First-principles data

formula  case  theory  remark  equilibrium charge state for EF = E_VBM of a-HfO₂ [e]  stable defect charge for the Fermi level at the bottom of the conduction band of amorphous HfO₂ [e]
oxygen vacancy with 2 adjacent Hf replaced by 2 La near the interface between amorphous HfO₂ and amorphous SiO₂  5.5 Å deep in a-HfO₂, measured from interface 1  HISS  one site in one model; shallow levels aren't counted; includes a wider rearrangement of the stack  0.00  -2